Mo(110), with half a layer of O in threefold hollows (2×1), reaction Ru(dmbd)(CO)3 → Ru(dmbd)(CO)2* + CO* (Ru(dmbd)(CO)3 = tricarbonyl(2,3-dimethylbutadiene)ruthenium), 1.12 nm² cell; r2SCAN+rVV10 (remark: this method missed its lab check on barriers; includes a rearrangement of the surface); barrier height measured from the adsorbed state: 0.24 eV
NiSi(010) (clean surface, Pnma indexing, b = shortest axis), Mg atom (in C5H5Mg; bonded to 5 C, and to 2 Ni of the surface) of reacted MgCp2 (split into C5H5Mg (on Ni) and C5H5 (on Ni and Si)), adsorption density 0.89 nm⁻²; RPBE ΔSCF on r2SCAN+rVV10 geometries (remark: not checked against measurements; the thin slab distorts; the surface is metastable, as it has a lower form; other products may be lower); core-level Mg 2p3/2 binding-energy shift (relative to Mg bonded to 10 C in gaseous MgCp2, after adding the adsorbate-free surface's work function): -1.90 eV